Computed values

LaPd6Bi [P4/mmm] | HSE06 hybrid DFT (remark: doubtful: it includes the strain energy of another functional's geometry) | energy of formation -0.70 eV per atom
rhombohedral LiVPb2O6 [R3] | HSE06 hybrid DFT (remark: doubtful: it includes the strain energy of another functional's geometry) | energy of formation -1.61 eV per atom
hexagonal NaICl2 [P6_3/mmc] | MACE-MPA-0 (machine-learned potential) | energy of formation -1.14 eV per atom
Pb2CoSbO6 [Fm-3m] | DFT-LDA (remark: doubtful: it includes the strain energy of another functional's geometry) | energy of formation -1.33 eV per atom
orthorhombic ScTi2As [Cmcm] | DFT (PBEsol) | energy of formation -0.70 eV per atom
tetragonal Fe5Pt2PdNi2 [P4/mmm] | DFT (PBEsol) | energy of formation -0.08 eV per atom
orthorhombic Ta9Cu [Cmmm] | PET-OMat-S (machine-learned potential) | energy of formation 0.03 eV per atom
tetragonal YGaSiGe [P4/mmm] | DFT (PBEsol) | energy of formation -0.47 eV per atom